First-principles data

* Na₂CdTiO₄ (I-4, #82): r²SCAN+D3(BJ)-ATM computed electronic band gap 3.3 eV
* Pt5Ni4 (C2/m), (001) surface, 7.6 Å film: mBEEF (remark: doubtful: it includes the strain energy of another functional's geometry) E_surf 1.9 J/m^2
* YIr₃AlB (P6₃/mmc, #194): DFT-HSE06 formation energy -0.7 eV/atom
* Zr3Hf3GeSi2 (P-62m): PET-MAD-S 1.6 (machine-learned potential) bulk elastic modulus 120 GPa
* Ca₂NH (Fd-3m, #227): PET-OMAD-S (machine-learned potential) longitudinal sound speed in the polycrystalline material 6.088 km/s, polycrystalline transverse sound velocity 3.324 km/s, Debye temperature from elastic constants 442.3 K
* Sn2BiSbSe6 (R3): EV93 absorption edge at α = 10 μm⁻¹ 1.429 eV, reflectivity at 589 nm 41.05 %, RI at 589 nm 4.211, 589 nm extinction coefficient 1.192, RI at 193 nm 1.451, 193 nm extinction coefficient 1.842
* Cr₃Al₄ (I4/mmm, #139): DFT-HSE06 N(E) within ~0.2 eV of EF 0.253 states/eV per atom, spin polarization ratio near the Fermi energy -23.13 %, maximum local spin moment 2.410 μ_B
* KAu₃Sn₃ (Pmmn, #59), (100) surface plane, 4.7 Å thick: DFT-HSE06 (remark: doubtful: the gap is so narrow that the bands may be crossed or inverted) computed electronic band gap 0.1 eV
* Fe₅Co (P4/mmm, #123), point defect Fe_Co×, cell size N_atoms = 24: WC N(E) within ~0.4 eV of EF 0.882 states/eV per atom, spin polarization ratio near the Fermi energy 21.27 %, net spin magnetisation per cell 52.05 μ_B, maximum local spin moment 2.464 μ_B
* HfRh₂Zn (P4/mmm, #123), point defect V_Hf×, 32-atom host supercell, chemical potentials taken from the elemental phases: DFT-PBEsol formation enthalpy 4.1 eV
* InGa₂S₄ (Pm, #6): BEEF-vdW N(E) within ~0.4 eV of EF 0.192 states/eV per atom, formation energy referenced to the R-3m phases of In₃S₄ and Ga₃S₄ 0.971 meV per atom
* TaNbMoCr (F-43m, #216), (110) surface plane, 8.9 Å thick: DFT-PBEsol work function φ 4.6 eV
* SrNiGe₃ (I4mm, #107): SG4 N(E) within ~0.4 eV of EF 0.339 states/eV per atom
* CdHg3STe3 (R3m), Ga substituting for Cd, 1 in 4: r²SCAN+rVV10+SOC (remark: doubtful: it includes the strain energy of another functional's geometry) substitutional energy 0.7 eV
* Pb₄Cd₂SnTe₇ (Cm, #8), point defect Sb_Pb (site 2 of 4), substituted fraction x = 1/12: DFT-HSE06 substitutional energy 1.3 eV
* ordered BaAu₂Si₀.₅Ge₀.₅S₂Se₂ (P2, #3): DFT-PBEsol formation energy -0.8 eV/atom